Calculated properties

YZn3C2 (P6/mmm) / PET-OMat-S (machine-learned potential) / bulk modulus: 120 GPa
Ta2MoGa (Fm-3m) / r2SCAN+SOC (remark: doubtful) / density of states at the Fermi level: 1.085 states/eV per atom
ZnIn2Te4 (No. 82), +0.8% equibiaxial strain in (001) / PET-MAD-S 1.6 (machine-learned potential) / volume: 34 Å³ per atom
CoPd3 (No. 123), external pressure of 8 GPa / PBEsol / net magnetic moment: 0.7 μB per atom [measured: CoPd3 (phase not stated) at ambient pressure: saturation moment per atom 0.84 μB]